At the r2SCAN+U level, MnFe3O5 [Cmcm] shows a per-axis rms displacement of Mn atoms from equilibrium at 0 K of 0.046 Å, a per-axis rms displacement of Fe atoms from equilibrium at 0 K of 0.040 Å and a per-axis rms displacement of O atoms from equilibrium at 0 K of 0.055 Å. According to DFT (r2SCAN), Ga₂Ca₃Si₃O₁₂ garnet has a per-axis rms displacement of Ca atoms from equilibrium at 0 K of 0.045 Å, a per-axis rms displacement of Ga atoms from equilibrium at 0 K of 0.035 Å, a per-axis rms displacement of Si atoms from equilibrium at 0 K of 0.039 Å and a per-axis rms displacement of O atoms from equilibrium at 0 K of 0.051 Å. According to DFT (r2SCAN), Na₅AlP₂O₈F₂ [P3̄] has a per-axis rms displacement of Na atoms from equilibrium at 0 K of 0.066 Å, a per-axis rms displacement of Al atoms from equilibrium at 0 K of 0.044 Å, a per-axis rms displacement of P atoms from equilibrium at 0 K of 0.040 Å, a per-axis rms displacement of O atoms from equilibrium at 0 K of 0.061 Å and a per-axis rms displacement of F atoms from equilibrium at 0 K of 0.059 Å. According to DFT (r2SCAN), Ga7AlP8 [F-43m] has a per-axis rms displacement of Ga atoms from equilibrium at 0 K of 0.042 Å, a per-axis rms displacement of Al atoms from equilibrium at 0 K of 0.050 Å and a per-axis rms displacement of P atoms from equilibrium at 0 K of 0.046 Å. According to r2SCAN+rVV10, Sn₃Cs₂Sb₂S₁₀ [P2₁/c] has a per-axis rms displacement of Cs atoms from equilibrium at 0 K of 0.051 Å, a per-axis rms displacement of Sn atoms from equilibrium at 0 K of 0.042 Å, a per-axis rms displacement of Sb atoms from equilibrium at 0 K of 0.044 Å and a per-axis rms displacement of S atoms from equilibrium at 0 K of 0.058 Å. According to r2SCAN+U, Ca2CrNbO6 [P21/c] has a per-axis rms displacement of Ca atoms from equilibrium at 0 K of 0.048 Å, a per-axis rms displacement of Cr atoms from equilibrium at 0 K of 0.035 Å, a per-axis rms displacement of Nb atoms from equilibrium at 0 K of 0.031 Å and a per-axis rms displacement of O atoms from equilibrium at 0 K of 0.055 Å. According to DFT (r2SCAN), GdTaO4 [P2/c] has a per-axis rms displacement of Gd atoms from equilibrium at 0 K of 0.030 Å, a per-axis rms displacement of Ta atoms from equilibrium at 0 K of 0.027 Å and a per-axis rms displacement of O atoms from equilibrium at 0 K of 0.054 Å. According to DFT (r2SCAN), CuPd₇ [Fm3̄m] has a per-axis rms displacement of Pd atoms from equilibrium at 0 K of 0.036 Å and a per-axis rms displacement of Cu atoms from equilibrium at 0 K of 0.046 Å. At the DFT (r2SCAN) level, Ti₃O₃N₂ [Cmcm] shows a per-axis rms displacement of Ti atoms from equilibrium at 0 K of 0.039 Å, a per-axis rms displacement of O atoms from equilibrium at 0 K of 0.057 Å and a per-axis rms displacement of N atoms from equilibrium at 0 K of 0.050 Å. According to r2SCAN+U, Ba4CaMn2MoO12 [R3m] has a per-axis rms displacement of Ba atoms from equilibrium at 0 K of 0.039 Å, a per-axis rms displacement of Ca atoms from equilibrium at 0 K of 0.042 Å, a per-axis rms displacement of Mn atoms from equilibrium at 0 K of 0.037 Å, a per-axis rms displacement of Mo atoms from equilibrium at 0 K of 0.033 Å and a per-axis rms displacement of O atoms from equilibrium at 0 K of 0.063 Å. At the DFT (r2SCAN) level, defect pyrochlore sodium antimonate shows a per-axis rms displacement of Na atoms from equilibrium at 0 K of 0.072 Å, a per-axis rms displacement of Sb atoms from equilibrium at 0 K of 0.028 Å and a per-axis rms displacement of O atoms from equilibrium at 0 K of 0.056 Å. According to DFT (r2SCAN), CoHoSi₂ [Cmcm] has a per-axis rms displacement of Ho atoms from equilibrium at 0 K of 0.032 Å, a per-axis rms displacement of Co atoms from equilibrium at 0 K of 0.041 Å and a per-axis rms displacement of Si atoms from equilibrium at 0 K of 0.049 Å. According to DFT (r2SCAN), marcasite sodium superoxide has a per-axis rms displacement of Na atoms from equilibrium at 0 K of 0.070 Å and a per-axis rms displacement of O atoms from equilibrium at 0 K of 0.077 Å. At the DFT (r2SCAN) level, InLaBa₃O₆ [R3̄c] shows a per-axis rms displacement of Ba atoms from equilibrium at 0 K of 0.037 Å, a per-axis rms displacement of La atoms from equilibrium at 0 K of 0.034 Å, a per-axis rms displacement of In atoms from equilibrium at 0 K of 0.033 Å and a per-axis rms displacement of O atoms from equilibrium at 0 K of 0.064 Å. According to DFT (r2SCAN), BaSi₂P₂ [P4₂mc] has a per-axis rms displacement of Ba atoms from equilibrium at 0 K of 0.042 Å, a per-axis rms displacement of Si atoms from equilibrium at 0 K of 0.049 Å and a per-axis rms displacement of P atoms from equilibrium at 0 K of 0.051 Å. According to DFT (r2SCAN), cubic perovskite cesium cadmium fluoride [Pm3̄m] has a per-axis rms displacement of Cs atoms from equilibrium at 0 K of 0.044 Å, a per-axis rms displacement of Cd atoms from equilibrium at 0 K of 0.037 Å and a per-axis rms displacement of F atoms from equilibrium at 0 K of 0.073 Å. According to r2SCAN+rVV10, Li₂TeO₃ (lithium tellurite) [C2/c] has a per-axis rms displacement of Li atoms from equilibrium at 0 K of 0.081 Å, a per-axis rms displacement of Te atoms from equilibrium at 0 K of 0.037 Å and a per-axis rms displacement of O atoms from equilibrium at 0 K of 0.063 Å. At the DFT (r2SCAN) level, SnCa₄S₅ [I4] shows a per-axis rms displacement of Ca atoms from equilibrium at 0 K of 0.052 Å, a per-axis rms displacement of Sn atoms from equilibrium at 0 K of 0.043 Å and a per-axis rms displacement of S atoms from equilibrium at 0 K of 0.054 Å. At the r2SCAN+U level, Cr₄OF₁₁ [C2] shows a per-axis rms displacement of Cr atoms from equilibrium at 0 K of 0.037 Å, a per-axis rms displacement of O atoms from equilibrium at 0 K of 0.059 Å and a per-axis rms displacement of F atoms from equilibrium at 0 K of 0.059 Å. According to r2SCAN+rVV10, NaOH·H₂O [Pbca] has a per-axis rms displacement of Na atoms from equilibrium at 0 K of 0.069 Å, a per-axis rms displacement of O atoms from equilibrium at 0 K of 0.075 Å and a per-axis rms displacement of H atoms from equilibrium at 0 K of 0.133 Å. At the DFT (r2SCAN) level, MgNi2P [Pnma] shows a per-axis rms displacement of Mg atoms from equilibrium at 0 K of 0.057 Å, a per-axis rms displacement of Ni atoms from equilibrium at 0 K of 0.043 Å and a per-axis rms displacement of P atoms from equilibrium at 0 K of 0.044 Å. According to r2SCAN+U, NiCaP₂O₇ [P1̄] has a per-axis rms displacement of Ca atoms from equilibrium at 0 K of 0.051 Å, a per-axis rms displacement of Ni atoms from equilibrium at 0 K of 0.041 Å, a per-axis rms displacement of P atoms from equilibrium at 0 K of 0.040 Å and a per-axis rms displacement of O atoms from equilibrium at 0 K of 0.057 Å. At the r2SCAN+rVV10 level, Sc₂GeBr₂ [R3̄m] shows a per-axis rms displacement of Sc atoms from equilibrium at 0 K of 0.047 Å, a per-axis rms displacement of Ge atoms from equilibrium at 0 K of 0.040 Å and a per-axis rms displacement of Br atoms from equilibrium at 0 K of 0.046 Å. According to r2SCAN+U+rVV10, MoBr3 [P63/mcm] has a per-axis rms displacement of Mo atoms from equilibrium at 0 K of 0.042 Å and a per-axis rms displacement of Br atoms from equilibrium at 0 K of 0.051 Å. According to r2SCAN+rVV10, BiAlSe [P21/m] has a per-axis rms displacement of Bi atoms from equilibrium at 0 K of 0.043 Å, a per-axis rms displacement of Al atoms from equilibrium at 0 K of 0.057 Å and a per-axis rms displacement of Se atoms from equilibrium at 0 K of 0.047 Å. According to DFT (r2SCAN), Al₉Ni₂Sr [P6/mmm] has a per-axis rms displacement of Sr atoms from equilibrium at 0 K of 0.050 Å, a per-axis rms displacement of Ni atoms from equilibrium at 0 K of 0.040 Å and a per-axis rms displacement of Al atoms from equilibrium at 0 K of 0.055 Å. According to DFT (r2SCAN), AlBaF₆ [R3̄m] has a per-axis rms displacement of Ba atoms from equilibrium at 0 K of 0.041 Å, a per-axis rms displacement of Al atoms from equilibrium at 0 K of 0.052 Å and a per-axis rms displacement of F atoms from equilibrium at 0 K of 0.071 Å. According to r2SCAN+U, La2FeSbO7 [Imma] has a per-axis rms displacement of La atoms from equilibrium at 0 K of 0.035 Å, a per-axis rms displacement of Fe atoms from equilibrium at 0 K of 0.040 Å, a per-axis rms displacement of Sb atoms from equilibrium at 0 K of 0.028 Å and a per-axis rms displacement of O atoms from equilibrium at 0 K of 0.056 Å. At the DFT (r2SCAN) level, A15 Mo3Ga [Pm-3n] shows a per-axis rms displacement of Mo atoms from equilibrium at 0 K of 0.031 Å and a per-axis rms displacement of Ga atoms from equilibrium at 0 K of 0.037 Å. According to DFT (r2SCAN), YSi₃ [I4/mmm] has a per-axis rms displacement of Y atoms from equilibrium at 0 K of 0.040 Å and a per-axis rms displacement of Si atoms from equilibrium at 0 K of 0.053 Å. According to DFT (r2SCAN), Rh₃Mg₂O₈ [C2/m] has a per-axis rms displacement of Mg atoms from equilibrium at 0 K of 0.052 Å, a per-axis rms displacement of Rh atoms from equilibrium at 0 K of 0.031 Å and a per-axis rms displacement of O atoms from equilibrium at 0 K of 0.054 Å. According to r2SCAN+rVV10, BaCa2Sb2 [P-3m1] has a per-axis rms displacement of Ba atoms from equilibrium at 0 K of 0.043 Å, a per-axis rms displacement of Ca atoms from equilibrium at 0 K of 0.055 Å and a per-axis rms displacement of Sb atoms from equilibrium at 0 K of 0.042 Å.